DFT results

CsRb2CdF5 (space group Immm), -1.5% biaxial strain parallel to (100) by DFT (PBEsol) (remark: doubtful) => hole effective mass (harmonic mean over directions) 1.923 m_e
Bi2TeO6 (space group Aea2), +1.5% biaxial (001) strain at constant perpendicular cell length by DFT (PBEsol) => hole effective mass (harmonic mean over directions) 2.792 m_e, strain energy per atom 3.948 meV per atom, mean in-plane stress (negative in compression) 3.456 GPa